{"compound": "InGaZnO4", "space_group": "P2/m", "system": "Zn on Ga's site next to a vacancy of O, with its cations ordered, in its lowest form at each charge", "method": "HSE06", "remark": "not checked against measurements", "lowest principal elastic dipole moment at charge +1 and E_F = E_v (positive sign: defect expands the lattice) [eV]": 3.3, "intermediate principal value of the elastic dipole tensor (positive = expansive) for charge state +1, Fermi level at the VBM [eV]": 4.6, "most positive principal value of the elastic dipole tensor for charge state +1, Fermi level pinned at the VBM (positive for an expansive defect) [eV]": 8.2}
{"compound": "diamond cubic Si", "space_group": "Fd-3m, no. 227", "system": "substitutional silver impurity (AgSi), most favourable atomic arrangement for each defect charge", "method": "HSE06", "remark": "the spin is unsure", "lowest principal elastic dipole moment at charge +1 and E_F = E_v (positive sign: defect expands the lattice) [eV]": -2.1, "intermediate principal value of the elastic dipole tensor (positive = expansive) for charge state +1, Fermi level at the VBM [eV]": 6.3, "most positive principal value of the elastic dipole tensor for charge state +1, Fermi level pinned at the VBM (positive for an expansive defect) [eV]": 6.3}